rVV10 predicts that TiFeTe4 (P2/m) has a net magnetization of 0.00 μB per atom.